Calculated properties

* RbPd2Ge2 (I4/mmm): r²SCAN shear modulus 10 GPa, Young's modulus 26 GPa
* AsF5 (I4): r²SCAN+rVV10 shear modulus 11 GPa, Young's modulus 27 GPa